Calculated properties

At the LAK on r2SCAN geometries level, an O atom (bonded to 2 Ga and 1 Zn; 3.64 Å from the defect) at an O vacancy (charge +2; the missing O was bonded to 1 In and 2 Ga; nearest metals Ga at 2.1 Å, In at 2.2 Å, Ga at 2.4 Å, Zn at 3.0 Å and Ga at 3.0 Å) in InGaZnO4 quenched into the amorphous state at 270 K ps⁻¹ (remark: such values missed their lab check; a learned potential made the glass; includes a lasting rearrangement of the glass) shows a ¹⁷O quadrupole coupling constant (C_Q) of 4.69 MHz.